We ran optB88-vdW on rev-vdW-DF2 geometries on an ordered monolayer of the alkyne C12H5F17 (R-C≡CH → RCC* + ½ H2, R = 1H,1H,2H,2H-perfluorodecyl) on bare Cu(111) substrate (molecular coverage 3.64 nm⁻², 2 per periodic cell) (remark: not checked against measurements; noisy by about 0.05 eV) and found that its Φ<sub>bare</sub> is 5.06 eV.

When an ordered monolayer of the carboxylic acid C5H10O2 (R-COOH → RCOO* + ½ H2, R = butyl) on bare Ta(110) (5.21 molecules per nm², 2 per cell) is calculated with rev-vdW-DF2 (remark: not checked against measurements), the Φ<sub>bare</sub> is 5.02 eV.